DFT results

Q: What does GGA-PBEsol give for a neutral In antisite on the Hf site (InHf) in AuHfIn (#139) (30-atom supercell)?
A: The average DOS within approximately ±0.4 eV of the Fermi level is 0.388 states/eV per atom.

Task: estimate the r²SCAN result for a Fe atom occupying a Rh lattice site (FeRh) (site 2 of 2) in P₂Rh₂Sr (#154) (1 in every 12 substituted).
Answer: ΔE_sub 1.37 eV

Q: What does SOGGA give for a neutral Ga antisite on the Sc site (GaSc) (17-fold site) in Cu₆Ga₅Sc₃ (#12) (28-atom supercell)?
A: The average DOS within approximately ±0.4 eV of the Fermi level is 0.466 states/eV per atom.

Task: estimate the r²SCAN result for the neutral In self-interstitial (Inᵢ) in Cl₆HgInTl (#149) (27-atom supercell).
Answer: net spin magnetization integrated over the cell 1 Bohr magnetons and maximum site-projected spin moment 0.354 Bohr magnetons

Task: estimate the r²SCAN result for the (001) surface of Cd3O2Cl2 (P21/c) (8.9 Å film).
Answer: surface energy per unit area 0.64 J m-2

Task: estimate the SevenNet-0 (machine-learned potential) result for P substituting for S (site 4 of 7) in NbW3S7Te (P3m1) (1 in 21) (remark: doubtful: it includes the strain energy of another functional's geometry).
Answer: ΔE_sub 1.00 eV

Task: estimate the AM05 result for Li3Ca3Zn5Sn (Imm2).
Answer: ΔEf -0.10 eV atom⁻¹

Q: What does GGA-PBEsol give for Pb substituting for As in UAs (Pm-3m) (1 in 16)?
A: The average DOS within approximately ±0.4 eV of the Fermi level is 2.269 states/eV per atom, the spin polarization near the Fermi level is 73.50 %, the net spin magnetization integrated over the cell is 42.39 Bohr magnetons and the maximum site-projected spin moment is 2.216 Bohr magnetons.